According to HSE06, CuRuCaSi2 (I-4m2, tetragonal) has a bulk modulus of 117 GPa. According to MACE-MPA-0+D3(BJ) (machine-learned potential), AlGaTe3 (Cmc21, orthorhombic) has a bulk modulus of 34 GPa. According to MACE-MPA-0 (machine-learned potential), NiCoZr2 (P21/m, monoclinic) has a bulk modulus of 130 GPa. According to PBEsol, PdCoMn4Mo6 (I4/mmm, tetragonal) has a bulk modulus of 269 GPa. According to EAM (force field), Cu2CoPt6W3 (Cmmm, orthorhombic) has a bulk modulus of 193 GPa. At the MACE-MPA-0+D3(BJ) (machine-learned potential) level, ordered CsSi0.5Ge0.5H3 (Pm, monoclinic) (remark: doubtful: it relaxed to a cell whose proportions differ from the given one's by over 8%) shows a bulk modulus of 14 GPa. At the PBEsol level, Au2GeS3 (Cc, monoclinic) shows a bulk modulus of 39 GPa. At the PET-OMat-S (machine-learned potential) level, OsMn5V4 (Cmmm, orthorhombic) shows a bulk modulus of 188 GPa. According to MACE-MPA-0 (machine-learned potential), Mg3BaO4 (Pm-3m, cubic) has a bulk modulus of 97 GPa. At the PBEsol level, GaNbO4 (I-4) (remark: doubtful) shows a bulk modulus of 58 GPa. According to PBEsol, BaGeO (R-3m, rhombohedral) has a bulk modulus of 27 GPa. According to HSE06, Ta5Nb3Pt4 (I4mm) has a bulk modulus of 225 GPa. According to HSE06, NiSrBr6 (R-3m, rhombohedral) (remark: doubtful: it relaxed to a cell whose proportions differ from the given one's by over 8%) has a bulk modulus of 5 GPa. At the r²SCAN level, ordered YSe0.5S0.5 (R3m, rhombohedral) shows a bulk modulus of 88 GPa. At the PET-OMAD-S (machine-learned potential) level, Y6Ge3Se2S (C2/m, monoclinic) shows a bulk modulus of 70 GPa. According to SevenNet-0 (machine-learned potential), PdNbGe (P63/mmc, hexagonal) has a bulk modulus of 180 GPa. At the r²SCAN level, WTiN2 (Pmm2, orthorhombic) shows a bulk modulus of 348 GPa. According to r²SCAN, wurtzite AlAs (P63mc) has a bulk modulus of 76 GPa. Experiment gives AlAs (zincblende, F-43m) a bulk modulus of 77 GPa. At the PBEsol level, MgSiO3 (R3c, rhombohedral) shows a bulk modulus of 233 GPa. When MgSiO3 (ilmenite) is measured, the bulk modulus is 212 GPa (isothermal). At the r2SCAN+rVV10 level, Zr4STe7 (P3m1) shows a bulk modulus of 31 GPa. At the PET-OMAD-S (machine-learned potential) level, LaAuPb (P63mc) shows a bulk modulus of 61 GPa. According to PBEsol, MoTi3Si2 (Fmm2, orthorhombic) has a bulk modulus of 174 GPa. According to MACE-MPA-0+D3(BJ) (machine-learned potential), GaScO3 (Pcca, orthorhombic) has a bulk modulus of 117 GPa. At the PET-OMat-S (machine-learned potential) level, Al5NAs4 (Imm2, orthorhombic) shows a bulk modulus of 76 GPa.